DFT (r2SCAN) run on 4H-SiC (P63mc), Si on C's site next to Ti on Si's site, 4H polytype, charge +3, Cs symmetry, local vibrational mode: the 2nd highest of 6, mostly of atoms other than the defect's Si, in a phonon gap (remark: the ground state's spin is unsure) finished: kinetic energy fraction of the mode localized on a C neighbor at 1.87 Å from the defect Si = 0.23, kinetic energy fraction of the mode localized on a C neighbor at 1.88 Å from the defect Si = 0.19, fractional contribution of a nearby carbon atom to the kinetic energy of the mode (greater of 2 such contributions) = 0.07, kinetic energy fraction of the mode localized on a C neighbor at 1.81 Å from the defect Si = 0.04, normalised kinetic energy distribution (KED) weight of the C atom contributing less to the mode out of 2 nearby = 0.03
DFT (r2SCAN) run on GaN, nearest-neighbor P_N–F_i pair, charge -1, Cs symmetry, local vibrational mode: the highest of 9, mostly of atoms other than the defect's F (remark: the structure may be metastable in r2SCAN) finished: fraction of the mode's kinetic energy on one N atom 2.34 Å from the defect F atom = 0.46, fraction of the mode's kinetic energy on one N atom 2.33 Å from the defect F atom = 0.41, fraction of the mode's kinetic energy localized on the defect's F atom = 0.03
DFT (r2SCAN) run on rutile GeO2, nearest-neighbor Al_Ge–N_O pair, charge +4, C1 symmetry, local vibrational mode: the 2nd highest of 4 found about its light atoms, an asymmetric O-N-O stretch (remark: the defect has a further local mode, which wasn't calculated; further local modes may be missing) finished: fraction of the mode's kinetic energy localized on the defect's N atom = 0.64, fraction of the mode's kinetic energy on one O atom 1.27 Å from the defect N atom = 0.22, fraction of the mode's kinetic energy on one O atom 1.26 Å from the defect N atom = 0.09, vibration angle of the defect's N atom with respect to the c-axis = 46 °
DFT (r2SCAN) run on zinc-blende InP (F-43m), Mg on In's site next to P on In's site, charge -1, C1 symmetry, local vibrational mode: the 11th highest of 14 found about its light atoms, in a phonon gap (remark: further local modes may be missing) finished: fraction of the mode's kinetic energy localized on the defect's P atom = 0.59, fraction of the mode's kinetic energy localized on the defect's Mg atom = 0.09, E_kin(atom)/E_kin(mode) for one P at 2.23 Å from the defect P = 0.08, E_kin(atom)/E_kin(mode) for one P at 2.28 Å from the defect P = 0.02, kinetic energy fraction of the mode localized on a P neighbor at 2.51 Å from the defect Mg = 0.02, angle of the mode eigenvector to a ⟨111⟩ axis at the defect's phosphorus atom = 6 °
DFT (r2SCAN) run on molybdenite (MoS2) (P6_3/mmc, #194), nearest-neighbor O_S–Ti_Mo pair, 2H polytype, at the measured lattice, charge 0, Cs symmetry, local vibrational mode: the 3rd highest of 4 (remark: may lie within the host's longitudinal optical band) finished: fraction of the mode's kinetic energy localized on the defect's O atom = 0.84, kinetic energy fraction of the mode localized on a Ti neighbor at 1.99 Å from the defect O = 0.06, kinetic energy fraction of the mode localized on the larger contributor of the 2 Mo neighbors at 2.04 Å from the defect O = 0.04, mode KE fraction on one Mo at 2.04 Å from defect O (lower of 2 values) = 0.03, vibration angle of the defect's O atom with respect to the c-axis = 83 °